First-principles data

elementary step (CH3)2NNH2* → N(CH3)2* + NH2* over Ru(0001) in the presence of 4.9 preadsorbed C2H5 species per nm², in-plane cell area 1.02 nm² / rev-vdW-DF2 (remark: the layer has a lower arrangement that the search missed; the barrier may be too high, as the path starts above the reactants' lowest state; the search may have missed a lower arrangement of the layer) / N···N distance in the TS, breaking bond 1.95 Å / ν‡ (magnitude of the imaginary frequency, fixed slab) 326 cm^-1 / net charge on the adsorbate at the saddle point (Bader partitioning) -0.17 e / ZPE correction to the forward barrier -0.07 eV
the reaction (CH3)2NNH2* → N(CH3)2* + NH2* on Mo(110) precovered with 10.7 O per nm², 1.12 nm² cell / rev-vdW-DF2 (remark: the layer has a lower arrangement that the search missed) / N···N distance in the TS, breaking bond 1.99 Å / ν‡ (magnitude of the imaginary frequency, fixed slab) 367 cm^-1 / net charge on the adsorbate at the saddle point (Bader partitioning) -0.12 e / ZPE correction to the forward barrier -0.15 eV